Simulation summary

With r2SCAN+rVV10, we obtain for Cu₄(SO₄)Se in P1̄ a volumetric mass density of 5.57 g/cm3, an energy relative to the most stable decomposition products of 46 meV/atom, a cohesive energy Ec of 4.13 eV per atom and a DOS at the Fermi level of 0.10 per eV per atom. Calculations on Hf2CuSi3 in P-4m2 with DFT-r2SCAN yield a volumetric mass density of 9.11 g/cm3, an energy relative to the most stable decomposition products of 213 meV/atom, a cohesive energy Ec of 5.50 eV per atom and a DOS at the Fermi level of 0.57 per eV per atom. Calculations on RhVS4 in C2/m with r2SCAN+rVV10 yield a volumetric mass density of 3.91 g/cm3, an energy relative to the most stable decomposition products of 126 meV/atom and a cohesive energy Ec of 4.56 eV per atom. Calculations on HfSn3 in Cmmm with DFT-r2SCAN yield a volumetric mass density of 8.60 g/cm3, an energy relative to the most stable decomposition products of 37 meV/atom, a cohesive energy Ec of 4.20 eV per atom and a DOS at the Fermi level of 0.30 per eV per atom. With r2SCAN+rVV10, we obtain for Se₂S in C2 a volumetric mass density of 4.04 g/cm3, an energy relative to the most stable decomposition products of 35 meV/atom and a cohesive energy Ec of 2.79 eV per atom. Calculations on Al₂Mo₄O₉ in C2/m with r2SCAN+U yield a volumetric mass density of 5.48 g/cm3 and an energy relative to the most stable decomposition products of 51 meV/atom. Calculations on Ta₂Bi₂O in P2₁ with r2SCAN+rVV10 yield a volumetric mass density of 11.49 g/cm3, an energy relative to the most stable decomposition products of 90 meV/atom, a cohesive energy Ec of 5.73 eV per atom and a DOS at the Fermi level of 0.46 per eV per atom. Calculations on Nb4Ge3 in P-31m with DFT-r2SCAN yield a volumetric mass density of 8.41 g/cm3, an energy relative to the most stable decomposition products of 26 meV/atom, a cohesive energy Ec of 5.83 eV per atom and a DOS at the Fermi level of 0.37 per eV per atom. Calculations on Y₂C₃Sb in P1 (NSP calculation) with r2SCAN+rVV10 yield a volumetric mass density of 5.08 g/cm3, a cohesive energy Ec of 6.35 eV per atom and a DOS at the Fermi level of 0.209 per eV per atom. With r2SCAN+rVV10, we obtain for Fe₂Ni₂PdAs₄ in P2₁/m a volumetric mass density of 8.09 g/cm3, an energy relative to the most stable decomposition products of 92 meV/atom, a cohesive energy Ec of 4.21 eV per atom and a DOS at the Fermi level of 0.46 per eV per atom. With DFT-r2SCAN, we obtain for CsLiMgCl₄ in P6₃ a volumetric mass density of 2.23 g/cm3, an energy relative to the most stable decomposition products of 59 meV/atom and a cohesive energy Ec of 3.47 eV per atom. With DFT-r2SCAN, we obtain for LiHfPtAl in F4̄3m a volumetric mass density of 10.92 g/cm3 and a cohesive energy Ec of 5.27 eV per atom. Calculations on YFe2Co2Cu in Amm2 with DFT-r2SCAN yield a volumetric mass density of 7.32 g/cm3, an energy relative to the most stable decomposition products of 184 meV/atom, a cohesive energy Ec of 4.51 eV per atom and a DOS at the Fermi level of 0.62 per eV per atom. Calculations on WN2 in P-6m2 with DFT-PBEsol yield a volumetric mass density of 12.46 g/cm3 and an energy relative to the most stable decomposition products of 31 meV/atom. Measurements on WN2 (hexagonal) find a density of 7700 kg/m³. With r2SCAN+rVV10, we obtain for Sc₂Si₅Sb₃ in P1̄ a volumetric mass density of 4.14 g/cm3, an energy relative to the most stable decomposition products of 104 meV/atom, a cohesive energy Ec of 4.44 eV per atom and a DOS at the Fermi level of 0.08 per eV per atom. With r2SCAN+rVV10, we obtain for ZnInTe in Pm a volumetric mass density of 6.13 g/cm3, an energy relative to the most stable decomposition products of 19 meV/atom, a cohesive energy Ec of 2.62 eV per atom and a DOS at the Fermi level of 0.14 per eV per atom.